Calculated properties

## 4H-silicon carbide, substitutional vanadium on the silicon site paired with the hydrogen interstitial, 4H polytype, charge -1, spin 1/2, on the hexagonal site of Si, about Cs symmetry, nucleus: Si with 4 C at 1.85 to 1.89 Å, 3.09 Å from the atom with the most spin, mean of 2 alike
HSE06 results
remark: a mean over unlike nuclei or directions; the isotropic part lacks core polarization
A_iso(²⁹Si): -16.1 MHz
anisotropic HF interaction constant b for ²⁹Si (defined by A∥ = a + 2b): -1.12 MHz

## diamond cubic silicon, substitutional beryllium impurity (Be_{Si}), charge -1, spin 1/2, about Cs symmetry, nucleus: Si with 4 Si at 2.36 to 2.37 Å, 3.91 Å from the atom with the most spin, mean of 2 alike
DD-PBE0 on HSE06 geometries results
remark: probably depends on the cell's size; the isotropic part lacks core polarization
A_iso(²⁹Si): -5.81 MHz
anisotropic HF interaction constant b for ²⁹Si (defined by A∥ = a + 2b): -3.75 MHz

## α-quartz silica [P3_221], substitutional rhenium on the silicon site (Re_{Si}), charge +2, spin 1/2, about C2 symmetry, nucleus: Si with 4 O at 1.58 to 1.72 Å, 3.27 Å from the atom with the most spin, mean of 2 alike
r²SCAN on HSE06 geometries results
remark: the isotropic part lacks core polarization
A_iso(²⁹Si): -12.0 MHz
anisotropic HF interaction constant b for ²⁹Si (defined by A∥ = a + 2b): -1.51 MHz

## β-silicon nitride, germanium–silicon complex (Ge_{Si}–Si_{N}), charge +2, spin 1/2, on the N site with 3 Si at a mean 1.74 Å, about Cs symmetry, nucleus: Si with 4 N at 1.73 to 1.74 Å, 4.81 Å from the atom with the most spin, mean of 2 alike
DD-PBE0 on HSE06 geometries results
remark: the isotropic part lacks core polarization
A_iso(²⁹Si): -15.1 MHz
anisotropic HF interaction constant b for ²⁹Si (defined by A∥ = a + 2b): -1.35 MHz